Simulation summary

compound	system	method	remark	shortest Zn-Zn distance in the cluster [Å]	distance to the nearest surface Ru atom [Å]	total Bader charge of the cluster [e]	net Hirshfeld spin moment of the cluster [μB]	cluster/support interaction energy with the isolated cluster kept at its adsorbed geometry (positive for attraction) [eV]
Zn cluster with 3 atoms on Ru(0001)	lowest-energy 2D structure, lying flat	r²SCAN+rVV10	the program warned about an electronic state	2.65	2.58	0.48	0.0	5.93